Simulation summary

Calculations on MgZnNiPtS4 in P42mc with r2SCAN+rVV10 yield an energy of formation of -0.80 eV/atom.
With r2SCAN, we obtain for Sr<sub>3</sub>AuPO<sub>2</sub> in Pmm2, orthorhombic an energy of formation of -2.02 eV/atom.
With r2SCAN+rVV10, we obtain for TbInSiO<sub>5</sub> in C2/c, monoclinic an energy of formation of -3.04 eV/atom.
With optB86b-vdW, we obtain for Sb<sub>4</sub>Se<sub>3</sub> in R-3m, rhombohedral an energy of formation of -0.18 eV/atom.
Calculations on LiCo<sub>4</sub>CuSi<sub>2</sub> in P4/mmm, tetragonal with r2SCAN yield an energy of formation of -0.22 eV/atom.
Calculations on Cs<sub>4</sub>Li<sub>2</sub>Cu<sub>4</sub>NiAlF<sub>24</sub> in P2/m, monoclinic with r2SCAN+U yield an energy of formation of -2.46 eV/atom.
Calculations on BaBiSbSe2 in P3m1 with r2SCAN yield an energy of formation of -1.05 eV/atom.
Calculations on Zn<sub>2</sub>GaSbN<sub>4</sub> in I-4m2, tetragonal with r2SCAN+rVV10 yield an energy of formation of 0.08 eV/atom.
With r2SCAN, we obtain for Nb5Ge2 in P21/m (no spin) an energy of formation of -0.44 eV/atom.
Calculations on Cr<sub>6</sub>Si<sub>5</sub> in Ibam, orthorhombic with r2SCAN yield an energy of formation of -0.20 eV/atom.
With r2SCAN+rVV10, we obtain for ZnNi<sub>3</sub>S<sub>4</sub> in Pca2<sub>1</sub>, orthorhombic an energy of formation of -0.56 eV/atom.
With r2SCAN+rVV10, we obtain for Mg3VN2Se2 in P21/c an energy of formation of -1.24 eV/atom.
Calculations on Ti6VMn6Fe2Ga2Si in C2/m with r2SCAN yield an energy of formation of -0.28 eV/atom.
With r2SCAN+rVV10, we obtain for Al2V2S5 in R-3m an energy of formation of -1.25 eV/atom.
Calculations on Al(NO3)2F in Fdd2 with r2SCAN+rVV10 yield an energy of formation of -1.23 eV/atom.
With r2SCAN, we obtain for NaMgIr<sub>4</sub> in F-43m, cubic an energy of formation of 0.00 eV/atom.
Calculations on Li4CaTeI4 in C2/m with r2SCAN yield an energy of formation of -1.43 eV/atom.
Calculations on La<sub>3</sub>Zr<sub>5</sub>Ta<sub>2</sub> in Pmc2<sub>1</sub>, orthorhombic with r2SCAN yield an energy of formation of 0.07 eV/atom.
Calculations on OsSb2O7 in P21/c with r2SCAN+rVV10 yield an energy of formation of -1.37 eV/atom.
Calculations on Mo<sub>3</sub>Bi in I4/mmm, tetragonal with r2SCAN+rVV10 yield an energy of formation of 0.12 eV/atom.
Calculations on WMo<sub>2</sub>O<sub>7</sub> in P2<sub>1</sub>, monoclinic with r2SCAN+rVV10 yield an energy of formation of -2.22 eV/atom.
With r2SCAN+U, we obtain for CoScZrO5 in P-1 an energy of formation of -3.03 eV/atom.
Calculations on V<sub>5</sub>GaSb<sub>2</sub> in I4/mcm, tetragonal with r2SCAN yield an energy of formation of -0.27 eV/atom.
Calculations on Fe<sub>2</sub>AlVO<sub>6</sub> in R3, rhombohedral with r2SCAN+U yield an energy of formation of -2.31 eV/atom.
Calculations on Co<sub>2</sub>BPSe<sub>6</sub> in P4<sub>2</sub>nm, tetragonal with r2SCAN+rVV10 yield an energy of formation of -0.17 eV/atom.
Calculations on Mn<sub>3</sub>Pd in P4/mmm, tetragonal with r2SCAN yield an energy of formation of -0.25 eV/atom.
Calculations on GeSeS in C2/m, monoclinic with r2SCAN+rVV10 yield an energy of formation of -0.31 eV/atom.
Calculations on Y<sub>2</sub>Mg<sub>4</sub>C<sub>3</sub>Se in P2<sub>1</sub>/m, monoclinic with r2SCAN yield an energy of formation of -0.42 eV/atom.
With r2SCAN, we obtain for In2NbO5 in C2/c an energy of formation of -2.24 eV/atom.
Calculations on LiMgCr<sub>6</sub>GaC<sub>3</sub> in P2/m, monoclinic with r2SCAN yield an energy of formation of 0.05 eV/atom.
With r2SCAN+U, we obtain for MnV<sub>4</sub>O<sub>5</sub> in P6<sub>3</sub>/mmc, hexagonal an energy of formation of -2.04 eV/atom.
With r2SCAN, we obtain for MgTa<sub>2</sub>N<sub>4</sub> in Cmcm, orthorhombic an energy of formation of -1.21 eV/atom.